DFT results

GGA-PBEsol run on Pt2F5 [C2/c, monoclinic] finished: calculated density = 7.658 g cm⁻³, length of lattice vector c = 6.278 Å, interaxial angle β in the conventional cell = 103.3 °, mean Pt-site bond distance (CN = 6) = 2.146 Å
r²SCAN run on ordered Hf0.25Zr0.25Ti0.5NbGe [Amm2, orthorhombic] finished: unit-cell parameter a = 5.389 Å, cell length b = 5.400 Å, length of lattice vector c = 14.62 Å, calculated density = 8.024 g cm⁻³, mean distance to the closest neighbouring atom = 2.700 Å, shortest Ge nearest-neighbour distance = 2.686 Å
PET-OMat-S (machine-learned potential) run on WAlCu [I4mm, tetragonal] finished: second-order elastic constant C44 = 103.7 GPa, Poisson's ratio from the Hill-averaged bulk and shear moduli = 0.327, polycrystalline longitudinal sound velocity = 4.945 km s⁻¹, speed of sound (shear waves, polycrystal) = 2.506 km s⁻¹, θD from elastic constants = 345.3 K
r²SCAN run on MgGeSbAs [C2, monoclinic] finished: V/N = 28 Å^3/atom
optPBE-vdW run on La2CoRu2Ni [C2/m] finished: V/N = 18 Å^3/atom
GGA-PBEsol run on RbFeI3 [P63/mmc, hexagonal], collinear uudd ordering finished: net magnetic moment μ = 0.0 μB/atom
GGA-PBEsol run on Hf2Nb2C3 [C2/m] finished: calculated band gap = 0.0 eV
r²SCAN run on Ca2ZrSnS6 [P21/c, monoclinic], +1.6% biaxial strain parallel to (001) finished: V/N = 23 Å^3/atom
GGA-PBEsol run on K2Ag3Br5 [C2/m, monoclinic] finished: calculated direct band gap = 1.894 eV
TM run on Ba3TaSe6 [C2/m] (remark: doubtful: it includes the strain energy of another functional's geometry) finished: enthalpy of formation = -1.4 eV/atom
AM05 run on NaAlSiSe4 [I-4, tetragonal] finished: V/N = 26 Å^3/atom
r²SCAN run on MnNF [Pmn21], at 8 GPa finished: largest N–ligand distance in the first coordination shell = 1.815 Å, volume change = -4.604 %
vdW-DF2 run on Co2Al2Cu [R3m, rhombohedral] finished: net magnetic moment μ = 0.3 μB/atom
SCAN run on AgCuAl2S4 [I-42m], +1.5% biaxial strain in the (001) plane, other dimensions held finished: average electron effective mass = 0.24 m_0
PET-OMat-S (machine-learned potential) run on TaCoPd6 [P-6m2] finished: second-order elastic constant C44 = 45.99 GPa, Poisson's ratio from the Hill-averaged bulk and shear moduli = 0.346, polycrystalline longitudinal sound velocity = 4.705 km s⁻¹, speed of sound (shear waves, polycrystal) = 2.283 km s⁻¹, θD from elastic constants = 309.6 K
LDA run on LiNbIrAl [F-43m] finished: V/N = 14 Å^3/atom